r²SCAN gives a silicon substitutional on indium adjacent to an oxygen self-interstitial (Si_In–O_i) in c-indium sesquioxide (charge -1, C1 symmetry, atom: the defect's O, with 1 Si, 3 In and 6 O as neighbours) (remark: further local modes may be missing) a largest eigenvalue of the on-site force-constant matrix (all other atoms held fixed) of 41.8 eV/Å², a second-largest eigenvalue of the single-atom Hessian (all other atoms frozen) of 14.5 eV/Å² and a smallest eigenvalue of the on-site force-constant matrix with all other atoms held fixed of 8.18 eV/Å².